{"formula": "a shorted capacitor of polar (Pca21) Hf0.5Zr0.5O2 (001) between Si-ended CoSi2(001) electrodes", "case": "8 cation planes thick, ordered alloy, fluorite-type CoSi2 strained to fit the film, abrupt single-domain model, polarization counted from cubic fluorite, with 1/2 O added for each outermost cation at its top interface, polarized toward the top interface", "xc": "r2SCAN+rVV10", "remark": "not checked against measurements; the electrode is strained by up to 5.1%; includes any change in the interface's reconstruction", "excess-oxygen formation energy at the initially stoichiometric interface (uncorrected, chemical potential set by O2 at 0 K) [eV per O added]": -4.04}
{"formula": "amorphous In-Ga-Zn-O (In:Ga:Zn = 3:1:2)", "case": "O atom (neighbours Ga at 1.83 Å (which has 4 O), In at 2.11 Å (5 O), Zn at 2.18 Å (4 O), In at 2.33 Å (6 O); 1.65 Å from the defect) at an O vacancy (charge +2; the missing O was bonded to 1 In, 2 Ga and 1 Zn; nearest metals Zn at 2.2 Å, Ga at 2.3 Å, Ga at 2.4 Å, In at 2.5 Å and Zn at 3.4 Å), broadened by 1 eV, energy scale aligned to the experimental peak of ZnO", "xc": "r2SCAN with half a core hole", "remark": "not checked against measurements; a learned potential made the glass", "absolute height of the 1st of 3 peaks in the oxygen K-edge absorption spectrum [Mb]": 1.07, "σ_peak (O K-edge, 2nd of 3 peaks) [Mb]": 1.28, "photoabsorption cross-section σ at the 3rd of 3 O K-edge peaks [Mb]": 0.53}
{"formula": "α-Al2O3", "sg": "R-3c", "case": "Hf on Al's site next to a vacancy of Al, charge +1, spin 3/2, about C1 symmetry, nucleus: O with 4 Al at 1.85 to 2.09 Å, 2.31 Å from the atom with the most spin", "xc": "PBEsol on HSE06 geometries", "remark": "the ground state is unsure", "¹⁷O Fermi contact term [MHz]": -7.77, "anisotropic ¹⁷O hyperfine coupling constant b (A∥ = a + 2b) [MHz]": -8.54, "eQV_zz/h at the ¹⁷O nucleus [MHz]": 3.39, "spin density integrated over the atom's Voronoi cell [electrons]": 0.157}
{"formula": "amorphous Ga-Zn-O with Ga:Zn = 1:1", "case": "Zn atom (bonded to 5 O; 2.01 Å from the defect) at an O vacancy (charge +2; the missing O was bonded to 2 Ga and 1 Zn; nearest metals Zn at 2.0 Å, Ga at 2.2 Å, Ga at 2.9 Å, Zn at 3.3 Å and Ga at 3.5 Å)", "xc": "r2SCAN", "remark": "such values missed their lab check; a learned potential made the glass", "zinc-67 quadrupolar coupling C_Q [MHz]": -15.5, "electric-field-gradient (EFG) asymmetry η": 0.63}
{"formula": "threefold-coordinated As with a dangling bond, bonded to one As, one Ga and one In, near the interface of Al2O3 on the As-terminated In0.5Ga0.5As(001) surface", "case": "1.4 Å into the In0.5Ga0.5As from interface 2, the lower As-terminated (001) face of In0.5Ga0.5As against Al2O3, total charge 0, reaction: among the atoms of As-H + HCl, a step that breaks As-H, As-H and Ga-As and forms As-As and H-H", "xc": "r2SCAN+rVV10", "remark": "one path at one site in one model; a more direct path may be much lower; not checked against measurements", "transition-state energy relative to the isolated neutral passivated site and gas-phase HCl [eV]": 0.63}
{"formula": "monoclinic ZrO2", "sg": "P21/c", "case": "Y on Zr's site next to a vacancy of O, charge +1, on the O site with 3 Zr at 2.05 to 2.16 Å, atom: O with 2 Zr at 2.00 to 2.11 Å and 1 Y at 2.24 Å, 2.2 Å from the defect", "xc": "r2SCAN ΔSCF", "remark": "such values missed their lab check", "ΔEB(O 1s) relative to the same site in the perfect lattice [eV]": 0.20, "O 1s core-level binding energy shift relative to the average over O sites in the perfect crystal [eV]": -0.03, "initial-state O 1s binding-energy shift with respect to the corresponding site in the pristine crystal [eV]": 0.19, "core-hole screening component of the oxygen 1s XPS chemical shift vs. the same crystallographic site in the defect-free crystal [eV]": 0.01}
{"formula": "rhenium cluster (n = 2) on a bare TaN(100) substrate in the distorted cubic phase", "case": "lowest-energy structure found, unreacted with the surface", "xc": "r2SCAN+rVV10", "remark": "this method missed its lab check; rests on an intact structure that is metastable against reacting with the surface; the slab's magnetism may be an artefact; a soft, vacancy-free slab, unlike the real crystal", "Eb = [n E_adatom/slab − E_cluster/slab − (n − 1) E_slab]/n [eV]": 0.71, "single-atom removal energy, referenced to an isolated adatom on the surface [eV]": 1.43, "E_f/atom, referenced to the bulk metal [eV]": 3.00, "binding energy per atom relative to free atoms (positive = bound) [eV]": 4.96}
{"formula": "beta-Ga2O3", "case": "(Si_{Ga} + Be_{Ga}) complex, charge 0, at a 4-fold site of Ga, C1 symmetry, atom: the defect's Be, with 4 O as neighbours", "xc": "r2SCAN", "Einstein frequency along the stiffest axis (all other atoms fixed) [cm^-1]": 637, "Einstein-oscillator wavenumber ν̃_E for one atom vibrating along its second-stiffest axis in an otherwise rigid lattice [cm^-1]": 570, "single-atom vibrational frequency in the softest direction with all other atoms frozen [cm^-1]": 487}
{"formula": "amorphous Ga-Zn-O with Ga:Zn = 1:2", "case": "O atom (bonded to 1 Ga and 3 Zn; 3.01 Å from the defect) at an O vacancy (charge 0; the missing O was bonded to 1 Ga and 2 Zn; nearest metals Ga at 1.5 Å, Zn at 1.5 Å, Zn at 2.1 Å, Ga at 3.2 Å and Zn at 3.4 Å)", "xc": "r2SCAN", "remark": "such values missed their lab check; a learned potential made the glass", "¹⁷O NMR quadrupolar coupling parameter C_Q [MHz]": 2.09, "electric-field-gradient (EFG) asymmetry η": 0.83}
{"formula": "a-InGaZnO4 cooled at a rate of 3 × 10¹² K/s", "case": "H atom (neighbours Zn at 1.75 Å (which has 3 O), In at 1.77 Å (4 O), Zn at 1.91 Å (4 O); nearest O at 2.44 and 2.64 Å) at an O vacancy holding one H (charge -1; as H on metal; the missing O was bonded to 1 In, 1 Ga and 2 Zn; nearest metals Zn at 1.3 Å, Ga at 1.9 Å, Zn at 1.9 Å, In at 2.6 Å and Ga at 3.2 Å)", "xc": "LAK on r2SCAN geometries", "remark": "such values missed their lab check, which had only other elements; a learned potential made the glass; it may ionize in a larger cell; metals trap two of the electrons, and in HSE06 such forms are almost never as stable as charge +1", "C_Q(²H) [MHz]": 0.055, "electric-field-gradient (EFG) asymmetry η": 0.61}
{"formula": "CHCN* fragmentation step giving CH* + CN* on a CoSi2(110) slab with an Co/Si mixed termination", "xc": "harmonic transition-state theory on RPBE//rev-vdW-DF2", "remark": "the barrier may be too low, as DFT didn't follow the whole path", "lg(k_fwd/s⁻¹) at 200 °C": 0.6, "lg(k_fwd/s⁻¹) at 300 °C": 2.7, "lg(k_fwd/s⁻¹) at 400 °C": 4.2, "log10 of the reverse rate coefficient in s⁻¹ per surface site at 300 °C, for unit coverages of the reacting species": 4.6}
{"formula": "HfN", "sg": "Fm-3m", "case": "vacancy-mediated migration of niobium, substituting for Hf, as a complex with a vacant Hf site", "xc": "RPBE on r2SCAN geometries", "remark": "not checked against measurements", "solute–vacancy binding energy (positive = attractive) [eV]": 0.04}
{"formula": "amorphous In-Ga-Zn-O (In:Ga:Zn = 10:1:1)", "case": "Ga atom (bonded to 5 O at 1.84 to 2.21 Å), no defects, quench #7", "xc": "LAK on r2SCAN geometries", "remark": "such values missed their lab check; a learned potential made the glass", "⁷¹Ga quadrupolar coupling constant C_Q [MHz]": 19.6}
{"formula": "diamond(100)-(2×1), with one H on each dimer atom, after adsorbing 2.0 O per nm²", "case": "removal of one surface atom as CO2(g), 1.01 nm^2 surface supercell", "xc": "r2SCAN+rVV10", "remark": "not checked against measurements; a rebuilt layer, which a real surface needn't reach; an upper bound", "energy of removal at the most favourable site found, using surface ligands where any are needed [eV]": 2.20}
{"formula": "[Sn(HSO4)(H2O)4]⁺ in aqueous solution", "case": "roughly square pyramidal, singlet, ligand bound by 1 sulfuryl O, protonated at sulfuryl O; ligand, in any protonation state: sulfate", "xc": "B3LYP-D4/C-PCM with 12 explicit outer waters", "mean bond length from Sn to the ligand's sulfuryl O [Å]": 2.659, "⟨r(Sn–OH2)⟩ [Å]": 2.429, "H-bond count with outer waters (solute as donor)": 7, "count of accepted hydrogen bonds from outer-sphere water": 3}
{"formula": "zinc-blende GaP", "sg": "F-43m", "case": "Re on Ga's site, net spin 0 μB at charge 0 and 1 μB at charge -1", "xc": "HISS", "remark": "from an extrapolated curve; such barriers missed their lab check, and real ones can be far lower", "Eb,n (classical, CC diagram, q = 0 before capture) [eV]": 0.18}